DFT results

According to r²SCAN, an In atom (bonded to 5 O at 2.07 to 2.16 Å) in In-Zn-O in the amorphous phase (In:Zn at. ratio 5:1) (non-defective cell, melt-quench realization 3) (remark: such values missed their lab check, which had only other elements; a learned potential made the glass) has a nuclear quadrupole interaction constant C_Q(¹¹⁵In) of 246 MHz and an EFG tensor asymmetry of 0.07. According to r²SCAN, an O atom (bonded to 3 Ga; 2.77 Å from the defect) at interstitial H (charge +1; as a hydroxyl; nearest metals Ga at 2.4 Å, Ga at 2.5 Å, Ga at 2.7 Å, Ga at 3.0 Å and Ga at 3.5 Å) in amorphous Ga2O3 (remark: such values missed their lab check; a learned potential made the glass; includes a lasting rearrangement of the glass) has a NQCC C_Q for ¹⁷O of 4.65 MHz and an EFG tensor asymmetry of 0.48.